amorphous InGaZnO4, Zn atom (neighbours O at 1.90, 1.97 and 2.03 Å; H at 1.71 Å; nearest metal Ga at 2.93 Å; 1.71 Å from the defect) at an O vacancy holding two H (charge 0; as two H on metals; the missing O was bonded to 2 In, 1 Ga and 1 Zn; nearest metals In at 2.1 Å, Zn at 2.2 Å, Ga at 2.3 Å, In at 2.6 Å and Zn at 3.0 Å) by r2SCAN ΔSCF (remark: not checked against measurements; a learned potential made the glass) -> XPS chemical shift ΔE$_b$ of the Zn 2p level relative to its mean in the defect-free film 0.24 eV